{"formula": "N3 Ti2 Zr1", "sg": "#12", "case": "+1.2% biaxial strain in the (010) plane", "xc": "CHGNet 0.3.0 (machine-learned potential)", "V/N [Å3/atom]": 10.6}